Computed values

Within DFT-r2SCAN, tetragonal Ge10Rh4Tm5 in #127 is found to have an upshift of the highest-wavenumber Raman line at 1% compressive linear strain of 18.3 cm-1.
Within G0W0 from r²SCAN, tetragonal ordered Ge0.25Si0.75 in #122 is found to have a calculated G0W0 band gap used for the scissor correction of the spectrum of 1.25 eV and a calculated Eg^G₀W₀ of 1.25 eV.
Within DFT-r2SCAN, cubic KO3Os is found to have a formation energy of -1.44 eV/atom.
monoclinic O6Sn2Th in #12 was studied in DFT-r2SCAN, where its mean atomic volume equals 14.5 A^3/atom.
tetragonal In2P4SnZn in #82 (temperature: 300) was studied in Boltzmann equation in r²SCAN+rVV10, where its BTE-calculated mean phonon thermal conductivity κph at 300 K using the r²SCAN functional equals 40.75 W m⁻¹ K⁻¹, its lowest directional κL at 300 K (r2SCAN, phonon BTE) equals 39.20 W m⁻¹ K⁻¹, its ratio of largest to smallest principal lattice thermal conductivity at 300 K from the phonon Boltzmann equation at the r²SCAN level equals 1.06, its mean relative phonon linewidth at 300 K (BTE, r2SCAN) equals 0.33 % and its Wigner coherence term as a fraction of the total lattice thermal conductivity at 300 K (r2SCAN, Boltzmann transport) equals 0.13 %.
Within DFT-r2SCAN, BeTe in F-43m is found to have a maximum electromechanical coupling coefficient k_t² of 0.9 %, a maximum longitudinal piezoelectric strain coefficient of 2.8 pC/N, a largest e33 over all crystal orientations of 0.29 C/m², a max. clamped-film piezoelectric constant e31,f of 0.25 C/m², a maximum piezoelectric voltage constant g33 of 37.6 mV m/N and a maximum energy harvesting figure of merit e31,f²/ε of 0.9 GPa.
Within DFT-HSE06, CdZn4O5 in P3m1 is found to have an a-axis lattice thermal conductivity at 300 K (BTE, HSE06) of 19.19 W m⁻¹ K⁻¹, a κ_lat along the b axis at 300 K from the phonon Boltzmann equation in HSE06 of 19.19 W m⁻¹ K⁻¹, a lattice thermal conductivity along the c axis at 300 K (BTE, HSE06) of 7.85 W m⁻¹ K⁻¹, a mean free path above which phonons carry half of the heat at 300 K (Boltzmann transport, HSE06) of 47.9 nm, an isotopically pure mean κL at 300 K (HSE06, BTE) of 16.48 W m⁻¹ K⁻¹ and a τ_4ph⁻¹/τ_tot⁻¹ for heat-carrying phonons at T = 300 K (HSE06, Boltzmann equation) of 12.2 %.
Within r²SCAN, with independent particles, monoclinic Au2GePd8 in #12 is found to have a film extinction coefficient at 193 nm of 1.53 and a thin-film refractive index (n) at λ = 193 nm of 1.33.
tetragonal Ba3Bi2O6 in #139 was studied in DFT-HSE06, where its calculated Eg^dir equals 1.67 eV.
Within DFT-r2SCAN, rhombohedral Ca3GeN3 in #148 is found to have a bulk modulus B0 of 82 GPa.
CdSi2O5 in Pbam was studied in a fit to the RPA's screening (on r²SCAN's bands), where its screening parameter equals 1.52 Å⁻¹.
Within DFT-r2SCAN, trigonal ordered Sn0.5Si0.5O2 in #152 is found to have a mass per unit volume of 4.03 g/cm³, an energy relative to competing phases of 214 meV per atom and a crystal binding energy relative to isolated atoms of 5.45 eV/atom.
The (001) facet of tetragonal AlCa2O4 in #139 was studied in DFT-r2SCAN, where its IP equals 4.24 eV.
triclinic CaZn2(PO4)2 (calcium zinc phosphate) in #2 was studied in DFT-r2SCAN, where its bulk modulus B0 equals 68 GPa.
Within r²SCAN, static, by perturbation theory, tetragonal AgAlHg2S4 in #82 is found to have a maximum co-polarised NLO coefficient d in the static limit of 39.15 pm/V and a static powder d_eff of 28.65 pm/V.
Within r²SCAN+U+rVV10, CuPO3F in P-1 is found to have a maximum atomic magnetic moment μ_max of 0.77 Bohr magnetons, a saturation magnetization of 0.00 T and a FM stabilisation energy against the most favourable competing order of -4 meV per magnetic atom.